Computed values

Q: What does PBEsol+D3(BJ) give for an isolated sheet of InGeTe3 (No. 162) (1 layer)?
A: The ionization energy is 5.29 eV.

Q: What does r²SCAN+rVV10 give for the (11-20) surface of SrSbAsO6 (No. 149) (10.2 Å film)?
A: The ionization energy is 7.49 eV.

Task: estimate the r²SCAN+D3(BJ)-ATM result for the (11-20) surface of InGaO2 (No. 166) (6.0 Å film).
Answer: ionization energy 4.46 eV

Q: What does sX-LDA give for the (100) surface of InGaPSb (No. 25) (14.7 Å film)?
A: The ionization energy is 4.83 eV.

Q: What does LDA give for the (010) surface of Pb2Sn2HgS5 (Cm) (6.2 Å film)?
A: The ionization energy is 5.03 eV.

Q: What does BEEF-vdW give for the (110) surface of In2NAs (Pmc21) (13.5 Å film)?
A: The ionization energy is 5.16 eV.

Q: What does HISS give for the (010) surface of PbSnS2 (C2/m) (8.2 Å film)?
A: The ionization energy is 5.29 eV.

Task: estimate the r²SCAN+D3(BJ) result for a sheet of W4SnS10 (Cm) (1 layer).
Answer: ionization energy 5.70 eV

Q: What does HISS give for an isolated sheet of NbS2F2 (No. 2) (1 layer)?
A: The ionization energy is 6.59 eV.

Q: What does HSE06 give for the (100) surface of YSc4N5 (No. 87) (7.2 Å film)?
A: The ionization energy is 4.01 eV.

Task: estimate the HISS+SOC result for a neutral Ti vacancy in a sheet of HfTiSnS6 (36-atom cell).
Answer: ionization energy 7.29 eV

Task: estimate the r²SCAN+rVV10 result for the (010) surface of HgZn4SeTe4 (No. 8) (4.3 Å film).
Answer: ionization energy 5.63 eV

Task: estimate the r2SCAN result for the (100) surface of Na2PdSe2 (No. 36) (7.4 Å film).
Answer: ionization energy 3.96 eV

Task: estimate the r²SCAN+D3(BJ) result for the (100) surface of Hg2ZnTe3 (No. 119) (9.0 Å film).
Answer: ionization energy 5.12 eV

Q: What does PBEsol give for the (10-10) surface of MgS (P63mc) (6.9 Å film)?
A: The ionization energy is 6.66 eV.

Task: estimate the r2SCAN result for a neutral Hg vacancy in a sheet of HgI2 (24-atom cell) (remark: doubtful).
Answer: ionization energy 6.44 eV